| Formula | Symmetry | Case | Functional | Remark | Result |
|---|---|---|---|---|---|
| Ti6Rh7Al16 | Fm-3m | - | rSCAN | - | mean density of states in a window of roughly ±0.4 eV centred on EF 0.533 states/eV per atom |
| RhCu3Al6 | #156 | gallium on the aluminum site (Ga_Al) (site 1 of 6), 1 of 18 replaced | OFR2 | doubtful: it includes the strain energy of another functional's geometry | substitution energy 0.2 eV |
| Cs2SrF4 | #139 | thallium on the cesium site (Tl_Cs), 1 of 10 replaced | HSE | - | a 4.761 angstrom; unit-cell parameter c 14.94 angstrom; mean separation between the doped site and its nearest neighbour (NN) 2.542 angstrom; change in average atomic volume -0.735 % |
| Mg5In | R32 | (10-10) surface, 9.5 Å film | PET-OMat-S (machine-learned potential) | - | γ_surf 0.6 J/m² |
| HfZrBi(110) | #107 | slab thickness = 10.6 Å | HISS | - | theoretical band gap 0.0 eV |
| PtSi3P2 | #1 | antimony on the silicon site (Sb_Si) (site 3 of 6), 1 of 24 replaced | r²SCAN | - | theoretical widest band gap in the vicinity of the Fermi level 0.642 eV; theoretical HOMO-LUMO gap 0.000 eV |
| 1T-TiTe2 | P-3m1 | - | PBEsol+DMFT | - | maximum dynamically screened moment of a d shell in the paramagnetic state 0.107 Bohr magnetons; largest equal-time local magnetic moment of any d shell 1.545 Bohr magnetons; quasiparticle mass enhancement factor m*/mb 1.153 |
| PtNi2(001) | #141 | slab thickness = 5.5 Å | HSE | - | mean density of states in a window of roughly ±0.2 eV centred on EF 0.242 states/eV per atom; largest local spin magnetic moment μ_spin 1.213 Bohr magnetons |